At the detailed balance with unit sticking on RPBE//rev-vdW-DF2 level, CH3Cl adsorbed on Mo(321) (remark: the same calculation in rev-vdW-DF2 missed its lab check on binding energies) shows a log10 of the desorption rate constant in s⁻¹ (200 °C) of 13.1, a log10 of the desorption rate constant in s⁻¹ (300 °C) of 13.4 and a log10 of the desorption rate constant in s⁻¹ (400 °C) of 13.5.